First-principles data

the gas-phase reaction SiH2I2 + H2O → SiH2I(OH) + HI was studied in ωB97M(2)//PBE0-D3(BJ), where its ΔrH(298 K) equals -17.7 kJ/mol.
Within r²SCAN+rVV10//PBE0-D3(BJ), the gas-phase reaction CH3NC(CH3)NCH2 → CH3CNCH3 + CH2N (remark: not checked against measurements) is found to have a heat of reaction, ΔH, at 298 K of 291.4 kJ/mol.